First-principles data

crystal & case & theory & B-L bond length in the reactant (L = leaving ligand, bound through N) [Å] & cumulative Wiberg-Mayer bond order of the leaving ligand to the remaining fragment & relaxed stretching force constant of the bond being broken [N/m] & q$_{Bader}$(leaving ligand) in the reactant [e] & vertical electronic dissociation energy (unrelaxed fragments) [kJ/mol] \\
\hline
gas-phase reaction B(hmds)3 → B(hmds)2 + hmds & hmds: bis(trimethylsilyl)amido & PBE0-D3(BJ) & 1.474 & 1.08 & 398 & -0.75 & 560 \\
gas-phase reaction BBr3(NHMe2) → BBr3 + HNMe2 & - & PBE0-D3(BJ) & 1.615 & 0.74 & 219 & 0.07 & 275 \\